Calculated properties

GGA-PBE run on WGeSi in Fmm2, neutral Ge vacancy (next to 2 Ge, 3 Si and 5 W), 27-atom cell, from the pure elements finished: defect formation energy = 1.5 eV
PET-OMat-S (machine-learned potential) run on ZrMo2 in I41/amd, neutral Mo vacancy (V_Mo), in-plane strain: -0.8% biaxial, plane: (001), cell size: 24 atoms, μ_Mo at the Mo-rich limit finished: defect formation energy = 2.8 eV
r²SCAN run on Ba2LaCu2TaO8 in P4/mmm, neutral Ba vacancy (V_Ba), 28-atom cell, chemical potentials of the pure elements (remark: doubtful: it includes the strain energy of another functional's geometry) finished: defect formation energy = 8.2 eV
r2SCAN+D4 run on In2GaAlN4 in Pm, neutral Ga vacancy (V_Ga), 32-atom cell, chemical potentials of the pure elements (remark: doubtful: it includes the strain energy of another functional's geometry) finished: defect formation energy = 7.5 eV